DFT results

Q: What does DFT-r2SCAN give for an O atom (bonded to 1 In, 1 Ga and 1 Zn; 2.05 Å from the defect) at interstitial H (charge +1; as a hydroxyl; nearest metals Ga at 2.4 Å, In at 2.7 Å, Ga at 2.8 Å, Zn at 2.9 Å and In at 3.5 Å) in low-density amorphous structure of InGaZnO4 at 5.53 grams per cubic centimetre (remark: not checked against measurements; a learned potential made the glass; without the cell's charged background, about 0.2 eV higher per unit of positive charge; with the core hole its sign may differ)?
A: The initial-state O 1s binding-energy shift (relative to its element's mean in the defect-free film) is 0.04 eV and the initial-state O 1s binding-energy shift (relative to the same atom without the defect) is 0.12 eV.